Computed values

Ga₃Y₄Ca (I4/mcm) / r2SCAN / charge-current spin polarization Pj (majority spin positive): -10 % / smallest principal value of the plasma frequency tensor: 1.04 eV / largest principal plasma frequency: 1.47 eV / resistivity × mean free path (ρλ): 61.7 10⁻¹⁶ Ω m² / resistivity × electron MFP, best axis: 52.0 10⁻¹⁶ Ω m² / resistivity–mean free path product along the least favorable axis: 98.0 10⁻¹⁶ Ω m²
AlLa₂I₃ (P2₁/c) / r2SCAN / formation energy per atom: -1.37 eV/atom
RbLuF4 (P21/c) / r2SCAN / magnetization M: 0.00 μB per atom
antimony arsenide (Pnma), temperature: 300, bands: hse06, carriers: electrons, doping: 19 / phonons at Γ and the response to a field (r²SCAN) / DC dielectric constant specified in the AMSET settings: 17.8 / effective energy of the polar optical phonons: 22 meV
Sc₂B₂Se (R3̄m) / r2SCAN / atomic volume: 13.7 Å3/atom
Al₂Fe₃Si₃ (P1̄) / HSE06 / 300 K lattice thermal conductivity (LTC) along a from the Peierls–Boltzmann equation using HSE06: 13.33 W/(m K) / phononic thermal conductivity κph parallel to the crystallographic b axis at 300 K from the BTE at the HSE06 level: 14.31 W/(m K) / κL along c at 300 K (HSE06, phonon BTE): 13.39 W/(m K) / phonon mean free path at which the normalized cumulative κL reaches 0.5 (BTE with HSE06, T = 300 K): 56.6 nm / average isotopically pure lattice thermal conductivity at 300 K (BTE, HSE06): 13.99 W/(m K) / Γ_4ph/Γ_total of heat-carrying modes (300 K, BTE, HSE06): 3.0 %
KCuTe4 (P212121) / r2SCAN / formation energy per atom: -0.39 eV/atom
Sc3C2O (P-3m1), spin-orbit: if heavy / isotropic Eliashberg theory in r²SCAN / r2SCAN superconducting transition temperature from isotropic Eliashberg theory including any spin-orbit correction: 0.0 K
Co₅Si₉P (R3m) / r2SCAN / atomic volume: 12.5 Å3/atom
NbTiTe₄ (P2/m) / r²SCAN+rVV10 / atomic volume: 27.4 Å3/atom
alpha-silver antimony sulfide(102) surface (C2/c) / r²SCAN+rVV10 / E_surf: 0.43 J/m²
NbC₈ (P6/mmm) / r2SCAN / compression modulus: 218 GPa